DFT results

## Zr3Fe5Co3Al in R3m
r2SCAN results
largest local moment: 2.55 μB
saturation magnetization: 0.91 T
absolute spin polarisation at the Fermi level: 23 %
lowest energy among non-FM spin configurations, referenced to FM: 25 meV per magnetic atom

## FeO(ClO4) in C2/c
r2SCAN+U+rVV10 results
largest local moment: 3.66 μB
saturation magnetization: 0.00 T
lowest energy among non-FM spin configurations, referenced to FM: -207 meV per magnetic atom

## La17GdO24Cl6 in P1, triclinic
r2SCAN results
remark: the magnetic order is undecided
largest local moment: 6.81 μB
saturation magnetization: 0.08 T
lowest energy among non-FM spin configurations, referenced to FM: 0.0 meV per magnetic atom

## AgAl15O24 in R3, rhombohedral
r2SCAN results
remark: the magnetic order is undecided
largest local moment: 0.77 μB
saturation magnetization: 0.07 T
lowest energy among non-FM spin configurations, referenced to FM: 0.0 meV per magnetic atom

## ruthenium(IV) oxide (RuO2) in Pa-3, cubic
r2SCAN results
largest local moment: 0.57 μB
saturation magnetization: 0.00 T
absolute spin polarisation at the Fermi level: 0.00 %
lowest energy among non-FM spin configurations, referenced to FM: -6 meV per magnetic atom

## LaBi8Fe7(BO3)16 in R-3, rhombohedral
r2SCAN+U results
largest local moment: 4.08 μB
saturation magnetization: 0.07 T
lowest energy among non-FM spin configurations, referenced to FM: -7 meV per magnetic atom

## ThFe4P2 in P42/mnm, tetragonal
r2SCAN results
largest local moment: 2.64 μB
saturation magnetization: 1.12 T
absolute spin polarisation at the Fermi level: 59 %
lowest energy among non-FM spin configurations, referenced to FM: 56 meV per magnetic atom

## cubic perovskite strontium chromite
r2SCAN results
largest local moment: 1.59 μB
saturation magnetization: 0.00 T
absolute spin polarisation at the Fermi level: 0.00 %
lowest energy among non-FM spin configurations, referenced to FM: -79 meV per magnetic atom
measured: SrCrO3 (tetragonal perovskite, P4/mmm): ordered moment 0.8 μB (for Cr, minority tetragonal phase)